Computed values

[r²SCAN+rVV10] amorphous porous organosilicate (SiCOH) with a 2:3 molar ratio of methyl groups to silicon (Si₂₇C₁₈O₄₅H₅₄ structural model), one Kr atom, single-cell bottleneck, center-to-nearest-atom distance 2.69 Å in the pristine glass, closest approach 2.78 Å between Kr and H (remark: the glass is a bond-switching model): length of the activated jump = 4.3 angstrom, maximum net displacement of a glass atom in the jump over the barrier = 0.6 angstrom, single-hop migration barrier from the shallower site (coarser settings) = 0.08 eV, ΔE‡ for that one hop from the deeper to the shallower site (coarser settings) = 0.11 eV
[r²SCAN+rVV10] low-density amorphous SiO₂ network, one CO molecule, closest guest–host pair C···O at 2.75 Å, in one cell's bottleneck, bounded by a ring of 9 Si plus 9 O and centred 2.6 Å from the nearest atom of the glass without the guest (remark: the glass is a bond-switching model): length of the activated jump = 4.7 angstrom, maximum net displacement of a glass atom in the jump over the barrier = 0.0 angstrom, single-hop migration barrier from the shallower site (coarser settings) = 0.18 eV, ΔE‡ for that one hop from the deeper to the shallower site (coarser settings) = 0.19 eV